Q: What does r2SCAN give for alpha-VAg3O4?
A: The average QTAIM charge of Ag is 0.66 e, the average QTAIM charge of V is 2.21 e and the average QTAIM charge of O is -1.05 e.

Task: estimate the r2SCAN result for Y2SrSi6 (P6/mmm, no. 191).
Answer: CIELAB lightness L* 86, redness (a*) 0.00, yellowness (b*) 6 and CIELAB chroma 6

Q: What does r2SCAN+rVV10 shifted to the HSE06 gap give for C20H36BrCuN4 (I-4m2)?
A: The optical absorption edge at 1 μm⁻¹ (direct transitions only) is 4.82 eV, the theoretical onset–gap separation (E_onset − E_gap) is 0.12 eV, the optical absorption edge at 10 μm⁻¹ (direct transitions only) is 5.84 eV, the absorption coefficient at 589 nm from direct transitions is 0.00 per μm and the ideal solar cell efficiency for a 0.5 μm thick absorber with direct absorption only is 0.0 %.

Task: estimate the r2SCAN result for InAu6Mg3 (P2_1/m, no. 11).
Answer: shortest Mg–Au bond length 2.75 Å, shortest Au–In bond length 2.78 Å and shortest Au–Au bond length 2.82 Å

Q: What does r2SCAN give for BaSr3Bi4O12 (P1)?
A: The pressure coefficient of the band gap dE_g/dP is 4.0 meV/GPa, the theoretical band gap volume deformation potential is -0.48 eV, the theoretical V(∂Eg^dir/∂V) is -1.09 eV and the bulk modulus is 118 GPa.

Task: estimate the r2SCAN result for Ti7Ga2O6 (C2/m, no. 12).
Answer: DOS at EF 0.33 per eV per atom

Q: What does r2SCAN shifted to the HSE06 gap with spin–orbit coupling give for PbBi6PtI12 (R-3)?
A: The long-wavelength refractive index is 3.04, the ε_inf is 9.24, the refractive index at 589 nm is 3.56, the Δn (long-wavelength limit) is 0.065, the birefringence at a wavelength of 589 nm is 0.582 and the optical absorption edge at 1 μm⁻¹ (direct transitions only) is 1.32 eV.

Task: estimate the r2SCAN result for CuTh2Si3 (P-6m2, no. 187).
Answer: volume-normalized absorption cross section of a small nanosphere in water (400–700 nm) 13 μm²/μm³ and volume-normalized absorption cross section of a small nanosphere in water (700–1350 nm) 4.5 μm²/μm³

Q: What does r2SCAN give for MgCu5Al7 (Imm2)?
A: The CIELAB lightness L* is 87, the redness (a*) is -3, the yellowness (b*) is -3 and the CIELAB chroma is 4.

Q: What does r2SCAN shifted to the HSE06 gap with spin–orbit coupling give for Pb3Na6P4S16 (R3m, no. 160)?
A: The optical absorption edge at 1 μm⁻¹ (direct transitions only) is 3.05 eV, the theoretical onset–gap separation (E_onset − E_gap) is 0.13 eV, the optical absorption edge at 10 μm⁻¹ (direct transitions only) is 3.44 eV, the absorption coefficient at 589 nm from direct transitions is 0.00 per μm and the ideal solar cell efficiency for a 0.5 μm thick absorber with direct absorption only is 4.1 %.

Q: What does r2SCAN give for Ni3Cu2Se8 (C2/m, no. 12)?
A: The atomic volume is 19 Å³ per atom.

Q: What does r2SCAN give for ZrB (Pnma, no. 62)?
A: The mean imaginary dielectric constant ε₂ due to interband transitions at wavelengths of 800 to 2500 nm is 15.

Q: What does r2SCAN give for Ni4SrSb12 (Im-3, no. 204)?
A: The spectral reflectance R(λ) at 450 nm is 57 %, the spectral reflectance R(λ) at 550 nm is 58 %, the spectral reflectance R(λ) at 633 nm is 57 % and the spectral reflectance R(λ) at 650 nm is 57 %.

Task: estimate the r2SCAN result for Sc7Pd2Se2 (Imm2).
Answer: occupation n_3d per Sc atom 1.8, occupied Sc 3d band center relative to the Fermi level -1.73 eV, occupation n_4d per Pd atom 9.2, occupied Pd 4d band center relative to the Fermi level -3.92 eV, occupation n_4p per Se atom 4.8 and occupied Se 4p band center relative to the Fermi level -4.95 eV

Task: estimate the r2SCAN result for ZrEuSe3 (Pnma, no. 62).
Answer: DOS at EF 0.43 per eV per atom

Task: estimate the r2SCAN result for Ca2Pd4Si3 (Cmce).
Answer: unscreened Drude plasma frequency ħω_p 4.01 eV, lowest principal unscreened plasma frequency 3.85 eV, lowest plasmon energy 14.17 eV, plasmonic quality factor −ε1/ε2 at 633 nm 0.42, solar energy absorption of an opaque layer 39 % and luminous transmittance T_lum for a 10 nm thin film 34 %

Q: What does r2SCAN give for Cu2Pd7Ca3 (R-3m, no. 166)?
A: The average QTAIM charge of Ca is 1.41 e, the average QTAIM charge of Pd is -0.61 e and the average QTAIM charge of Cu is 0.02 e.

Q: What does r2SCAN give for BiPdTi (I4/mmm, no. 139)?
A: The unscreened Drude plasma frequency ħω_p is 5.34 eV, the lowest principal unscreened plasma frequency is 2.84 eV, the lowest plasmon energy is 13.63 eV, the solar energy absorption of an opaque layer is 40 %, the luminous transmittance T_lum for a 10 nm thin film is 29 % and the width of the hyperbolic region is 0.00 eV.

Q: What does r2SCAN give for CaCu2Al2 (I4/mmm)?
A: The width of the hyperbolic region is 0.00 eV and the mean imaginary dielectric constant ε₂ due to interband transitions at wavelengths of 800 to 2500 nm is 30.

Task: estimate the r2SCAN result for NiGeS (Pca2_1, no. 29).
Answer: electron effective mass along [001] 0.84 m0, effective mass of electrons along the crystallographic a axis 0.95 m0 and me*[010] 0.96 m0

Q: What does HSE06 give for L-Ta3LiO8?
A: The theoretical smallest valence-to-conduction band separation at the same k-point is 5.32 eV, the theoretical band gap including spin-orbit coupling is 5.21 eV and the theoretical minimum vertical band gap in the presence of SOC is 5.29 eV.

Q: What does r2SCAN give for MgPd5Se (P4/mmm)?
A: The imaginary part of the interband dielectric function at 0.5 eV is 25, the imaginary part of the interband dielectric function at 0.75 eV is 33, the imaginary part of the interband dielectric function at 1 eV is 47, the imaginary part of the interband dielectric function at 1.25 eV is 61, the imaginary part of the interband dielectric function at 1.5 eV is 46 and the imaginary part of the interband dielectric function at 2 eV is 18.

Q: What does r2SCAN give for Zn4Ag3Pd (Pmna, no. 53)?
A: The unscreened Drude plasma frequency ħω_p is 6.60 eV, the lowest principal unscreened plasma frequency is 6.17 eV, the lowest plasmon energy is 9.35 eV, the plasmonic quality factor −ε1/ε2 at 633 nm is 1.3, the solar energy absorption of an opaque layer is 23 % and the luminous transmittance T_lum for a 10 nm thin film is 32 %.

Task: estimate the r2SCAN+rVV10 result for BiIn2La (P4/mmm, no. 123).
Answer: CIELAB lightness L* 84, redness (a*) 5, yellowness (b*) 4 and CIELAB chroma 7